First-principles data

compound	symmetry	system	functional	remark	result
the reaction CoCp2(g) + 2 SiH4(g) → CoSi2(s) + 5 C2H2(g) + 4 H2(g)	-	-	optB88-vdW//rev-vdW-DF2	this method missed its lab check, putting depositions too far uphill	reaction energy (electronic) 8.33 eV; reaction free energy at 200 °C with each gas at 1 bar 3.70 eV; reaction free energy at 300 °C with each gas at 1 bar 2.84 eV; reaction free energy at 400 °C with each gas at 1 bar 1.96 eV
α-cristobalite SiO2(101) slab bearing 4.9 single silanols (≡Si-OH) per square nanometer of surface	-	band of the O-H stretch of weakly hydrogen-bonded OH bonded to Hf and Si (one mode per cell) at the reacting site after the step O-HfBr3* + NH3 → O-HfBr2(NH2)* + HBr (earlier: HfBr4 binds at O-H and loses Br as HBr), cell area 1.6 nm²	HSE06-D3(BJ)	not checked against measurements; the product may have lower forms	integrated IR absorption intensity per cell, polarised along the surface normal 19 km/mol
one B atom on suspended single-layer hexagonal BN containing a one-ring (six-atom) vacancy with 6 edge atoms each passivated by a single H	-	activated complex for permeation	rev-vdW-DF2 on r²SCAN+rVV10 geometries	bonds of the sheet break open; changing places with one of the sheet's atoms may be far easier	magnetic moment from the integrated net spin density 1 Bohr magnetons
wurtzite GaN	-	Ga-site B complexed with F in an interstitial position, -1 charge state, C_3v configuration	HSE06 at r²SCAN's lattice	-	d(B–F) at the defect 1.362 Å
tetragonal perovskite BaTiO3	-	Ti-site Cd, chemical potentials referenced to the elemental phases	r²SCAN with HSE06 band edges	the perfect host is probably unstable at 0 K; not checked against measurements	midgap formation energy 7.58 eV; equilibrium charge state for a mid-gap Fermi level -2 e
2H polytype of MoSe2 (P63/mmc) with fluorine replacing 6.25% of the selenium (2.0×10²¹ dopant atoms per cm³)	-	bulk layered, fixed cell of the undoped crystal (r2SCAN+rVV10), periodic neutral dopants, mirror-only m site, SOC excluded	r²SCAN on r²SCAN+rVV10 geometries	not checked against measurements; another form is close in energy, and other methods may prefer it	magnetic moment per dopant atom 1 Bohr magnetons; site-projected magnetic moment of F 0.04 Bohr magnetons; magnetic moment on the nearest neighbors of F 0.98 Bohr magnetons
(2×1)-reconstructed Si0.5Ge0.5(100) surface with each dimer atom terminated by one hydrogen atom	-	etch step (*Ge)GeH3 + *Ge-H → *Ge + *Ge + GeH4(g) (GeH4 leaving, with a neighbour's H; once the site has reacted with 2 H2), 1.22 nm² surface cell	transition-state theory on HSE06-D3(BJ)//r²SCAN+rVV10	r2SCAN+rVV10 missed its lab check on barriers; one random arrangement of the alloy	barrier-crossing rate constant at 25 °C, expressed as log10(k/s⁻¹) -14.7; barrier-crossing rate constant at 250 °C, expressed as log10(k/s⁻¹) -2.5; barrier-crossing rate constant at 600 °C, expressed as log10(k/s⁻¹) 4.1
Si(100)-(2×1) surface made up of H–Si–Si–NH2 dimers with all NH2 groups on one side of the row	-	band of the rock of CH3 bonded to Si (mixed with the antisymmetric Si-C stretch of CH3 bonded to Si; the 2nd highest in wavenumber of 3 such; 2 modes per cell) at the reacting site after the step N-H* + SiMe3(NMe2) → N-SiMe3* + HNMe2, cell area 1.2 nm²	rev-vdW-DF2	not checked against measurements; the product may have lower forms	integrated IR absorption intensity per cell, polarised along the surface normal 5.9 km/mol
dissociation of adsorbed AlH2(CH3) into adsorbed AlH2 and CH3 on the Al-terminated (110) surface of D0₂₃ ZrAl3	-	-	r²SCAN+rVV10//rev-vdW-DF2	the same calculation in rev-vdW-DF2 missed its lab check; the top lies below the separated reactants or products	activation barrier relative to the adsorbed reactant 0.57 eV; Ea,app (from the gas-phase reactant) -1.90 eV
amorphous InGaO_x (In/Ga = 1/5)	-	Ga atom (bonded to 4 O at 1.84 to 1.87 Å), defect-free, melt-quenched sample 4	r²SCAN with semicore states	such values missed their lab check; a learned potential made the glass	⁷¹Ga quadrupolar coupling constant C_Q -23.5 MHz
SnS-structured monolayer PbSnSeTe with Sn and Se uppermost and Pb and Te lowermost	-	relaxed from a polar initial structure	HSE06 on r²SCAN+rVV10 geometries	not checked against measurements; another form is lower than the polar one	computed Eg 1.58 eV
periclase (MgO)	-	Mg-site Al complexed with Mg-site Sc, charge +1, spin 1/2, about C2v symmetry, nucleus: Al with 6 O at 1.93 to 1.99 Å, part of the defect, 3.02 Å from the atom with the most spin	HSE	the isotropic part lacks core polarization	smallest-magnitude principal value of the ²⁷Al hyperfine tensor 65.4 MHz; principal ²⁷Al hyperfine coupling of second-largest magnitude 66.1 MHz; largest-magnitude principal component of A(²⁷Al) 67.5 MHz
HfZrO4	Pc, monoclinic	O-site C complexed with Hf-site W, polar orthorhombic phase, alternating Hf/Zr (001) layers, charge state +1, S = 1/2, O site coordinated by 2 Hf and 1 Zr (average distance 2.11 Å), approximately C1 symmetry	HSE	this charge is never the stable one	N↑ − N↓ summed over all C atoms 0.53 electrons; N↑ − N↓ summed over all Hf atoms 0.00 electrons; N↑ − N↓ summed over all O atoms 0.28 electrons; N↑ − N↓ summed over all W atoms 0.20 electrons; N↑ − N↓ summed over all Zr atoms 0.00 electrons
HfSiO4 (amorphous)	-	reaction Hf-O + HBr → Hf-Br + H-O of one molecule with one Hf-O bond, single representative site, r(Hf–O) = 2.11 Å, 6 O on the attacked Hf, 1 Si + 2 Hf on the leaving O, angles to the bond 92°/135°	PBE0-D3(BJ) on r²SCAN+rVV10 geometries	not checked against measurements; a learned potential made the glass; the search is unsure in glasses with a metal	energy of the molecular precursor state relative to the gas-phase molecule plus the empty glass 1.43 eV
loss of one O atom from adsorbed N2O to the Mo(110) surface, leaving N2* and O*, at a chlorine precoverage of 8.9 atoms per nm²	-	surface cell area 1.12 nm²	RPBE//rev-vdW-DF2	the layer rearranges into a higher form than its reference, and a lower one may exist; the barrier may be far too high, as the path may not begin at the reactant's lowest pose	reverse activation energy relative to the separately adsorbed products 3.90 eV
gaseous SbMe2(NCO)	-	name: (isocyanato)dimethylantimony	G0W0@ωB97X-D3(BJ)//ωB97X-D3(BJ)	not checked against measurements	binding energy of the occupied level numbered 2 from the HOMO, degenerate sets counted once 10.4 eV; binding energy of the occupied level numbered 3 from the HOMO, degenerate sets counted once 11.4 eV; binding energy of the occupied level numbered 4 from the HOMO, degenerate sets counted once 11.7 eV; binding energy of the occupied level numbered 5 from the HOMO, degenerate sets counted once 13.9 eV; binding energy of the occupied level numbered 6 from the HOMO, degenerate sets counted once 14.4 eV; binding energy of the occupied level numbered 7 from the HOMO, degenerate sets counted once 15.0 eV